bixbyite Sc2O3, Sc vacancy (V(Sc)), charge -3, on the Sc site with 6 O at 2.12 Å, atom: Sc with 6 O at 1.99 to 2.23 Å, 3.2 Å from the defect; r²SCAN ΔSCF (remark: such values missed their lab check, which had only other elements); Sc 2p core-level shift relative to the same site in the perfect crystal: -0.98 eV; Sc 2p core-level binding energy shift relative to the average over Sc sites in the perfect crystal: -1.01 eV; initial-state term of ΔE_B(Sc 2p) (defective minus perfect crystal, same site): -0.97 eV; final-state relaxation contribution to the Sc 2p BE shift from the perfect-lattice value at the same site: -0.01 eV